Task: estimate the r2SCAN+D3(BJ)-ATM result for SrPdCuZn in R3m.
Answer: formation energy from the elements -0.4 eV per atom

Task: estimate the DFT-PBEsol result for TlNaRb$_{2}$I$_{4}$ in P2/m, #10.
Answer: formation energy from the elements -1.3 eV per atom

Q: What does OFR2 give for LuBaB$_{2}$O$_{6}$ in R$\bar{3}$, #148?
A: The formation energy from the elements is -2.8 eV per atom.

Q: What does DFT-PBEsol give for Li$_{3}$NaCl$_{2}$I$_{2}$ in C2, #5?
A: The B$_{0}$ is 18 GPa.

Q: What does HSE03 give for In$_{2}$AuSrGe in I4mm, #107?
A: The B$_{0}$ is 57 GPa.

Q: What does DFT (r2SCAN) give for Nb3Mo3CuAl in R3?
A: The lattice parameter a is 7.120 angstrom, the lattice parameter c is 8.686 angstrom, the ρ is 8.583 g/cm3 and the mean nearest-neighbour (NN) spacing is 2.568 angstrom.

Q: What does DFT (r2SCAN) give for IrCoLaGe$_{2}$ in I$\bar{4}$m2, #119?
A: The average DOS within approximately ±0.2 eV of the Fermi level is 0.428 states/eV per atom, the direction-averaged Drude plasma frequency is 3.876 eV, the Drude ħω_p (ab-plane component) is 2.888 eV, the free-carrier plasma energy in the c direction is 5.328 eV, the bulk resistivity × MFP, directional mean is 18.21 10⁻¹⁶ Ω m² and the basal-plane ρλ is 30.39 10⁻¹⁶ Ω m².

Task: estimate the hybrid DFT (HSE06) result for CaBaP$_{2}$As$_{2}$ in P$\bar{1}$, #2 (remark: doubtful: it includes the strain energy of another functional's geometry).
Answer: mixing energy relative to BaPAs and CaPAs in the P21/m structure 38.83 meV/atom

Q: What does DFT-PBEsol give for Nb$_{2}$LaBaO$_{6}$ in P4/mmm, #123 (remark: without LO-TO splitting)?
A: The highest optical phonon frequency at Γ is 675 1/cm.

Q: What does DFT-PBEsol give for SnMgPb$_{2}$Se$_{4}$ in P2/m, #10 (+0.75% [010] uniaxial strain)?
A: The elastic strain energy is 0.273 meV/atom and the tension-positive uniaxial stress is 0.451 GPa.

Task: estimate the vdW-DF-C09 result for Sc$_{2}$AgAsSe$_{2}$ in I$\bar{4}$m2, #119 (remark: without LO-TO splitting).
Answer: highest optical phonon frequency at Γ 276 1/cm

Task: estimate the DFT-PBEsol result for K$_{3}$CsS$_{2}$ in P$\bar{4}$m2, #115.
Answer: volume 36 Å³ per atom

Task: estimate the DFT (LDA) result for BiCd$_{3}$Br$_{2}$Cl in Pm, #6.
Answer: calculated energy band gap 0.0 eV

Task: estimate the DFT (LDA) result for Ni$_{4}$HgCa in F$\bar{4}$3m, #216.
Answer: volume 13 Å³ per atom

Task: estimate the PET-MAD-S 1.6 (machine-learned potential) result for Al$_{2}$In$_{2}$AsSb$_{3}$ in R3m, #160.
Answer: elastic tensor component C$_{44}$ 20.70 GPa, ν$_{VRH}$ 0.292, theoretical Vickers hardness (H$_{v}$, empirical model) 3.580 GPa, longitudinal sound velocity v$_{l}$ (polycrystalline) 4.046 km s⁻¹, transverse acoustic velocity v$_{T}$ in polycrystalline form 2.193 km s⁻¹ and θ$_{D}$ from the mean sound velocity 233.2 K

Task: estimate the DFT-PBEsol result for Zr$_{2}$Lu$_{2}$S$_{7}$ in Fd$\bar{3}$m, #227.
Answer: calculated energy band gap 0.2 eV

Task: estimate the DFT (r2SCAN) result for MoBa$_{3}$O$_{6}$ in C2/m, #12 (under biaxial strain of +1.5% in the (001) plane) (remark: without LO-TO splitting).
Answer: highest optical phonon frequency at Γ 755 1/cm

Task: estimate the DFT-PBEsol result for Al$_{4}$Ga$_{2}$ZnY in P4/mmm, #123.
Answer: average DOS within approximately ±0.2 eV of the Fermi level 0.458 states/eV per atom, elastic tensor component C$_{11}$ 106.9 GPa, elastic tensor component C$_{12}$ 63.74 GPa, elastic tensor component C$_{13}$ 65.44 GPa, elastic tensor component C$_{33}$ 93.41 GPa and elastic tensor component C$_{44}$ -2.63 GPa

Q: What does hybrid DFT (HSE06) give for SnSSe in P21/m?
A: The calculated minimum direct band gap is 1.706 eV.

Q: What does PET-OMat-S (machine-learned potential) give for CrLi$_{2}$OF$_{5}$ in Cm, #8 (remark: without LO-TO splitting)?
A: The highest optical phonon frequency at Γ is 964 1/cm.

Task: estimate the r2SCAN0 result for SrSbBiO$_{6}$ in P312, #149 (+3% [11$\bar{2}$0] uniaxial strain).
Answer: calculated energy band gap 4.1 eV

Q: What does HSEsol+SOC give for RhZrHf$_{2}$ in P4/mmm, #123 (+1.6% [110] uniaxial strain)?
A: The average DOS within approximately ±0.2 eV of the Fermi level is 0.686 states/eV per atom, the ⟨v$_{F}$⟩ is 4.072 10⁵ m/s, the elastic strain energy is 2.526 meV/atom and the tension-positive uniaxial stress is 2.557 GPa.

Q: What does DFT-PBEsol give for LiNaSeO$_{4}$ in I$\bar{4}$, #82?
A: The volume is 15 Å³ per atom.

Q: What does DFT-PBEsol give for Zn$_{3}$CdS$_{2}$Se$_{2}$ in Pm, #6?
A: The volume is 22 Å³ per atom.